DFT results

The (10-12) facet of MgAs2O6 (space group P-31m, #162) was studied in r2SCAN+rVV10, where its semilocal ionisation energy equals 8.39 eV and its semilocal electron affinity equals 4.32 eV.
Within r2SCAN meta-GGA, the (110) facet of tetragonal Sr2CaWO6 (remark: from the mean of two faces 0.9 eV apart; about 1.1 eV more on a face of like energy; the crystal distorts in a learned potential) is found to have a semilocal ionisation energy of 5.59 eV and a semilocal electron affinity of 2.09 eV.
Within r2SCAN+rVV10, the (010) facet of Ba2SiS4 (barium thiosilicate) (space group Pnma, #62) is found to have a semilocal ionisation energy of 5.90 eV and a semilocal electron affinity of 2.39 eV.
The (11-20) facet of CaHgO2 (space group R-3m, #166) was studied in r2SCAN meta-GGA, where its semilocal ionisation energy equals 5.24 eV and its semilocal electron affinity equals 2.42 eV.
The (120) facet of Bi4MnFe3O12 (space group P1, #1) was studied in r2SCAN+rVV10 (remark: from the mean of two unlike faces), where its semilocal ionisation energy equals 5.15 eV and its semilocal electron affinity equals 4.38 eV.
Within r2SCAN+rVV10, the (121) facet of orthorhombic strontium plumbate (space group Pnma, #62) is found to have a semilocal ionisation energy of 6.66 eV and a semilocal electron affinity of 5.63 eV.
The (100) facet of Bi5Nb3O15 (space group Pnc2, #30) (atoms: as cut) was studied in r2SCAN+rVV10 (remark: from the mean of two faces 0.8 eV apart), where its semilocal ionisation energy equals 3.61 eV and its semilocal electron affinity equals 1.89 eV.
The (312) facet of Cd5OS4 (space group I-4, #82) was studied in r2SCAN+rVV10, where its semilocal ionisation energy equals 6.24 eV and its semilocal electron affinity equals 5.12 eV.